formula, symmetry, theory, result
LiTi3S6, P-3m1, r²SCAN+rVV10, volume-normalised absorption cross-section of a small spherical particle in water over 400–700 nm 15 μm²/μm³; volume-normalised absorption cross-section of a small spherical particle in water over 700–1350 nm 3.8 μm²/μm³
Ca4BiAsN, Cmcm, r²SCAN+rVV10, "CIELAB lightness L* 45; a* (CIELAB colour) -4; CIELAB b* -18; CIE 1976 a,b chroma 18"